Simulation summary

Task: estimate the HSE06 hybrid DFT result for Ge_As (site 1 of 5) in ordered In0.25Al0.75As [P-4m2] (doped with 3.12% germanium) (remark: doubtful).
Answer: net spin moment of the cell 1 μB

When Co2NdB2 (I4/mmm) is measured, the saturation moment per atom is 0.252 μB.
Q: What does TM give for Co2NdB2 [I4/mmm]?
A: The net moment is 0.63 μB/atom.

Q: What does optB88-vdW give for Sn_Ge in pyrite-type GeN2 (1 of 8 replaced) (remark: doubtful: it includes the strain energy of another functional's geometry)?
A: The substitution energy is 0.97 eV.

Task: estimate the r2SCAN meta-GGA result for a substitutional Re impurity at the Sn site in stannite-type copper zinc tin selenide (sublattice concentration 1/5).
Answer: substitution energy 2.29 eV